Computed values

## PbCuHgO4 (Imma, orthorhombic)
r²SCAN results
E_form: -0.70 eV atom⁻¹

## Cs3RbAg2F9 (P-3m1, trigonal)
r²SCAN results
E_form: -2.23 eV atom⁻¹

## RhPt6Cu (P4/mmm, tetragonal)
r²SCAN results
E_form: -0.08 eV atom⁻¹

## SrTeS3 (Pnma, orthorhombic)
r2SCAN+rVV10 results
E_form: -0.99 eV atom⁻¹

## Ac2SeSF2 (P-3m1, trigonal)
r²SCAN results
E_form: -3.46 eV atom⁻¹

## LiCeBi2 (P4/nmm)
r2SCAN+rVV10 results
E_form: -0.81 eV atom⁻¹

## Se2S (P1)
r2SCAN+rVV10 results
E_form: 0.06 eV atom⁻¹

## LaMn2Ir3 (P6/mmm, hexagonal)
r²SCAN results
E_form: -0.55 eV atom⁻¹

## GaSn3 (Cmcm, orthorhombic)
r²SCAN results
E_form: 0.20 eV atom⁻¹

## ScAgZnSn (Pmmm)
r²SCAN results
E_form: -0.33 eV atom⁻¹

## SrMgAl2 (Cmcm, orthorhombic)
r²SCAN results
E_form: -0.15 eV atom⁻¹

## Ca2Al3Ge (R-3m, rhombohedral)
r²SCAN results
E_form: -0.41 eV atom⁻¹

## BaAt2 (P-62m, hexagonal)
r2SCAN+rVV10 results
E_form: -1.82 eV atom⁻¹

## Y2TaRu3 (Cmmm, orthorhombic)
r²SCAN results
E_form: -0.42 eV atom⁻¹

## Li2TlLaO4 (I-42m, tetragonal)
r²SCAN results
E_form: -2.13 eV atom⁻¹

## Bi2BrF5 (Immm, orthorhombic)
r²SCAN results
E_form: -2.28 eV atom⁻¹

## Mg2AlSn (I4/mmm, tetragonal)
r²SCAN results
E_form: -0.03 eV atom⁻¹

## Gd3(BO3)2F3 (C2/c)
r²SCAN results
E_form: -3.61 eV atom⁻¹

## Ac3FeGa2O9 (P-3m1, trigonal)
r2SCAN+U results
E_form: -2.97 eV atom⁻¹

## KBeGaCl4 (P2_1/m, monoclinic)
r2SCAN+rVV10 results
E_form: -1.64 eV atom⁻¹

## Rb2PbNiCl6 (Fm-3m)
r2SCAN+U+rVV10 results
E_form: -1.61 eV atom⁻¹

## Ba3Sr7Ga4 (C2/m, monoclinic)
r²SCAN results
E_form: -0.23 eV atom⁻¹

## CeNpAsO (P2_1, monoclinic)
r2SCAN+rVV10 results
E_form: -2.11 eV atom⁻¹

## ZrTeSe (P6_3mc, hexagonal)
r2SCAN+rVV10 results
E_form: -1.30 eV atom⁻¹